First-principles data

calcium scandium germanide (Ca3ScGe4) in Pmm2 / r2SCAN / formation energy from the elements -0.72 eV per atom
lithium indium telluride (LiInTe2) in I-42d, temperature: 300 / Boltzmann equation in PET-MAD, on a structure that the potential relaxed and DFT didn't / average κ_L at room temperature (MLIP, BTE) 4.81 W m⁻¹ K⁻¹ / κ_L along the highest-κ_L direction (BTE, MLIP, 300 K) 5.80 W m⁻¹ K⁻¹ / phonon thermal conductivity κ_ph in the direction where it is lowest, from the Boltzmann equation with an ML potential at room temperature 4.31 W m⁻¹ K⁻¹ / MLIP-based Boltzmann-transport lattice thermal conductivity anisotropy (highest/lowest direction) at room temperature 1.35 / mean phonon thermal conductivity κ_ph at room temperature for isotopically pure material (Boltzmann transport, machine-learned force field) 4.89 W m⁻¹ K⁻¹ / MLIP-predicted mean relative line width of the phonon modes at room temperature from the Peierls-Boltzmann equation 1.38 %
cesium indium oxide (CsInO2) in I-42d / r²SCAN+rVV10 / mean atomic volume 20.5 Å³/atom
orthorhombic perovskite TlCaCl3 in Pnma / HSE06 / calculated energy band gap 4.27 eV
indium molybdenum nitride (In2MoN4) in Fd-3m / r²SCAN+rVV10 / shear modulus μ 90 GPa / elastic modulus (E) 235 GPa
BeCo2O4 in Fd-3m, temperature: 300, mass of: Be, mass: 30.0 / Boltzmann equation in r²SCAN+U, with Be's mass set to 30 / coherence fraction κ_C/κ_L at room temperature (r2SCAN+U, BTE, one element's mass changed) 0.87 % / relative contribution of four-phonon processes to the scattering of heat-carrying modes at room temperature, from the r²SCAN+U Boltzmann transport equation with the atomic mass of one element modified 2.5 % / mean free path Λ_50 at which the normalised cumulative κ_lat reaches 0.5 (r²SCAN+U BTE, one element's mass modified, T = 300 K) 145.5 nm / r²SCAN+U phonon BTE thermal conductivity in the a direction at room temperature with a modified mass for one atomic species 69.04 W m⁻¹ K⁻¹ / b-axis lattice thermal conductivity κ_l at room temperature from Boltzmann transport theory in r2SCAN+U, with one element assigned a different mass 69.04 W m⁻¹ K⁻¹ / κ_ph ∥ c (300 K, phonon BTE, r2SCAN+U, mass of one atomic species changed) 69.04 W m⁻¹ K⁻¹
HfTaNbON4 in Cmc21 / r2SCAN / mean atomic volume 13.2 Å³/atom
Fe2CoPt intermetallic in P4/mmm / r2SCAN (remark: the magnetic order is undecided) / largest site-resolved magnetic moment 3.19 μB / magnetisation μ_0M 0.00 T / absolute DOS spin polarization at E_F 0.00 % / energy of the lowest non-ferromagnetic order relative to the ferromagnetic state -5 meV per magnetic atom